First-principles data

When LaCuNiGe2 (P4/nmm) is calculated with MACE-MPA-0 (machine-learned potential), the Voigt–Reuss–Hill shear modulus is 47.00 GPa, the VRH Young's modulus is 120.3 GPa, the C11 is 157.9 GPa, the C12 is 40.91 GPa, the C13 is 67.78 GPa and the C33 is 151.4 GPa.

When a neutral Bi vacancy in strontium bismuth antimonide (Sr4Bi2Sb) (I-42d, tetragonal) (supercell size: 28 atoms, reference: pure elements) is calculated with HSE06 (remark: doubtful: it includes the strain energy of another functional's geometry), the defect formation energy is 0.1 eV.

We ran r2SCAN+SOC on the Mg-Ta-Ti-Os compound Mg3Ta2TiOs6 (Cmmm, orthorhombic) and found that its density of electronic states g(E) within roughly 0.4 eV on either side of the Fermi level is 0.700 states/eV per atom and its mixing enthalpy with respect to P4/mmm MgTaOs2 and P4/mmm MgTiOs2 is -3.970 meV/atom.

We ran optB88-vdW on the (001) face of Au-Ag-In compound Au3Ag2In (P2/m, monoclinic) (6.4 Å thick film) (remark: doubtful: the k-mesh, or the interpolation on it, may be too coarse) and found that its density of electronic states g(E) within roughly 0.2 eV on either side of the Fermi level is 0.379 states/eV per atom.